Calculated properties

With r²SCAN+rVV10, we obtain for the band of the symmetric C-H stretch of CH3 bonded to Si (3 modes per cell) at the reacting site before the step O-SiMe3* + [AlMe2(OiPr)]2 → O-Al2Me3(OiPr)2* + SiMe4 (earlier: SiMe3(NMe2) binds at O-H and loses NMe2 as HNMe2) on OH-terminated α-cristobalite SiO2(101) with 4.9 single Si-OH groups per nm² (lateral cell size 1.6 nm²) (remark: not checked against measurements) a per-cell infrared absorption intensity for light polarized normal to the surface of 2.2 km/mol.
Calculations on the band of the bend of OH bonded to two Hf (the highest in wavenumber of 5 such; one mode per cell) at the reacting site after the step O-H* + TiCl4 → O-TiCl3* + HCl on hydroxylated (-111) face of monoclinic-phase HfO2 with singly coordinated OH at 2.3 nm⁻² and bridging OH at 2.3 nm⁻² (lateral cell size 1.3 nm²) with r²SCAN+rVV10 (remark: not checked against measurements; the product may have lower forms) yield a per-cell infrared absorption intensity for light polarized normal to the surface of 1.2 km/mol.
Calculations on the band of the rock of CH3 bonded to C (mixed with the C-C stretch of CH3 bonded to C; 2 modes per cell) at the reacting site after the step N-H* + Ru(EtCp)(dmpd) → N-Ru(EtCp)* + Hdmpd (dmpd = 2,4-dimethylpentadienyl) on β-Si3N4(0001) with 6.0 NH2 and 6.0 NH per nm² (1.5 nm² cell) with rev-vdW-DF2 (remark: not checked against measurements; the product may have lower forms) yield a per-cell infrared absorption intensity for light polarized normal to the surface of 0.2 km/mol.
Calculations on the band of the wag of AsH2 bonded to Ge (mixed with the bend of GeH bonded to Ge and two Si; rock of AsH2 bonded to Ge; one mode per cell) at the reacting site after the step AsH3(g) → AsH2* + H* (at two bonded surface atoms (bare Ge and bare Ge)) on Si(110) slab with H atoms on the remaining surface sites (lateral cell size 1.3 nm²) with GGA-PBEsol (remark: not checked against measurements; the product may have lower forms) yield a per-cell infrared absorption intensity for light polarized normal to the surface of 0.0 km/mol.
Calculations on the band of the Al-O stretch of OH bonded to two Al and Hf (mixed with the motion of the slab's own bonds; antisymmetric Al-O stretch of OH bonded to two Al; the lower in wavenumber of 2 such; one mode per cell) at the reacting site before the step O-H* + (O)2HfCl2* → (O)3HfCl* + HCl (earlier: HfCl4 binds at O-H and loses Cl as HCl, then the grafted group loses Cl as HCl to another O-H) on (0001)-oriented α-Al2O3 with a hydroxylated surface (15.3 bridging OH sites/nm²) (lateral cell size 1.4 nm²) with r²SCAN+rVV10 (remark: not checked against measurements; less sure, as it couples to atoms that were held) yield a per-cell infrared absorption intensity for light polarized normal to the surface of 0.0 km/mol.
With GGA-PBEsol, we obtain for the band of the Si-H stretch of SiH2 bonded to N and O (the lower in wavenumber of 2 such; one mode per cell) at the reacting site before the step O-SiH2(NHtBu)* + H2O → O-SiH2(OH)* + tBuNH2 (earlier: SiH2(NHtBu)2 binds at O-H and loses NHtBu as tBuNH2) on OH-terminated amorphous InGaZnO4 (6.9 OH nm⁻²) (lateral cell size 1.2 nm²) (remark: not checked against measurements; one small patch, and a learned potential made the glass; rough, from few k-points) an absolute IR intensity A per cell (E ∥ surface, both directions summed) of 21 km/mol.
Calculations on the band of the rock of CH3 bonded to N (mixed with the antisymmetric N-C stretch of CH3 bonded to N; the 3rd highest in wavenumber of 3 such; 6 modes per cell) at the reacting site after the step Si-H* + Hf(NMe2)4 → Si-Hf(NMe2)3* + HNMe2 on 4H-SiC(0001), with one H on each top Si atom (1.0 nm² cell) with GGA-PBEsol (remark: not checked against measurements; the product may have lower forms; rough, from few k-points) yield an absolute IR intensity A per cell (E ∥ surface, both directions summed) of 17 km/mol.
Calculations on the band of the bend of SH bonded to Ge (one mode per cell) at the reacting site after the step H2S(g) → SH* + H* (at two bonded surface atoms (bare Ge and bare Ge)) on Ge(110) slab with H atoms on the remaining surface sites (lateral cell size 1.4 nm²) with GGA-PBEsol (remark: not checked against measurements; the product may have lower forms) yield a per-cell infrared absorption intensity for light polarized normal to the surface of 0.2 km/mol.
With r²SCAN+rVV10, we obtain for the band of the twist of CH2 bonded to C and Ru (mixed with the rock of CH2 bonded to C and Ru; the lower in wavenumber of 2 such; one mode per cell) at the reacting site after the step Ru(dmbd)(CO)3 → Ru(dmbd)(CO)2* + CO* (dmbd = 2,3-dimethylbutadiene) on uncovered (110) face of molybdenum (lateral cell size 1.1 nm²) (remark: not checked against measurements; the product may have lower forms) a per-cell infrared absorption intensity for light polarized normal to the surface of 0.5 km/mol.
With GGA-PBEsol, we obtain for the band of the N-H stretch of weakly hydrogen-bonded NH bonded to three Al (the lower in wavenumber of 2 such; one mode per cell) at the reacting site after the step O-H* + MoO2Cl2 → O-MoO2Cl* + HCl on AlN(10-10) slab with a single H adsorbed on every top-layer N and a single OH on every top-layer Al (lateral cell size 0.9 nm²) (remark: not checked against measurements; the product may have lower forms) a per-cell infrared absorption intensity for light polarized normal to the surface of 30 km/mol.
Calculations on the band of the up-and-down vibration of H bonded to three Ru (one mode per cell) at the reacting site after the step RuCp2 → C10H9Ru* + H* (RuCp2 dissociates at a C-H bond of a ring) on Ru(0001), with a quarter layer of O in hcp hollows (2×2) (1.0 nm² cell) with GGA-PBEsol (remark: not checked against measurements; the product may have lower forms) yield a per-cell infrared absorption intensity for light polarized normal to the surface of 0.0 km/mol.
Calculations on the band of the Ga-O stretch of O bonded to Ga and Mo (mixed with the skeletal bend at Mo bonded to As, Cl and two O; skeletal bend at Ga bonded to three As and O; one mode per cell) at the reacting site after the step MoO2Cl2 → MoO2Cl* + Cl* on GaAs(110), clean surface (lateral cell size 1.4 nm²) with r²SCAN+rVV10 (remark: not checked against measurements; the product may have lower forms) yield a per-cell infrared absorption intensity for light polarized normal to the surface of 0.2 km/mol.
With r²SCAN+rVV10, we obtain for the band of the S-H stretch of weakly hydrogen-bonded SH2 bonded to Zn (the 2nd highest in wavenumber of 3 such; one mode per cell) at the reacting site before the step S-H* + SiMe3(NMe2) → S-SiMe3* + HNMe2 on zinc-blende ZnS(110) slab bearing two intact H2S, one SH and one H for every three surface Zn atoms (lateral cell size 1.2 nm²) (remark: not checked against measurements) a per-cell infrared absorption intensity for light polarized normal to the surface of 23 km/mol.
Calculations on the band of the twist of CH2 bonded to C and S (mixed with the rock of CH3 bonded to C; one mode per cell) at the reacting site after the step EtSH → SEt* + H* (EtSH dissociates at a bond to H) on uncovered (110) face of tungsten (lateral cell size 1.1 nm²) with rev-vdW-DF2 (remark: not checked against measurements; the product may have lower forms) yield a per-cell infrared absorption intensity for light polarized normal to the surface of 0.3 km/mol.
Calculations on the band of the bend of CH bonded to two C and two Ta (mixed with the C-C stretch of CH bonded to two C and Ta; the highest in wavenumber of 9 such; one mode per cell) at the reacting site after the step RuCp2 → Ru(C5H5)* + C5H5* on bare Ta(110) (1.2 nm² cell) with rev-vdW-DF2 (remark: not checked against measurements; the product may have lower forms) yield a per-cell infrared absorption intensity for light polarized normal to the surface of 0.0 km/mol.
With r²SCAN+rVV10, we obtain for the band of the antisymmetric C-H stretch of CH3 bonded to N (the lower in wavenumber of 2 such; one mode per cell) at the reacting site after the step SiMe3(NMe2) → SiMe3* + NMe2* on bare monoclinic ZrO2(-111) (1.3 nm² cell) (remark: not checked against measurements; the product may have lower forms) a per-cell infrared absorption intensity for light polarized normal to the surface of 13 km/mol.